Simulation summary

We ran r²SCAN on N on the O site (site 2 of 4) in Y-123 (YBa2Cu3O7) (dopant: N, 7.14%) and found that its lattice constant a is 3.776 Å, its lattice constant b is 3.917 Å, its lattice constant c is 11.64 Å, its mean distance from the doped site to its 2 nearest neighbours is 1.881 Å and its change in volume per atom is 0.022 %.
When Sb on the Sn site in rhombohedral RbKSn2O3 in No. 166 (ε_biaxial = +1%, strain plane (0001) in the ordered-cell basis, Sb doping level 25%) is calculated with GGA-PBEsol, the lattice constant a is 6.156 Å, the lattice constant c is 14.14 Å, the mean distance from the doped site to its 3 nearest neighbours is 2.022 Å and the change in volume per atom is -1.376 %.